## RbAuZn2 (space group R3m), (0001) surface
r²SCAN results
surface energy: 0.3 J/m2

## (001)-oriented KAlTi7O16 surface (space group #6)
r²SCAN results
remark: may be polar
surface energy: 0.3 J/m2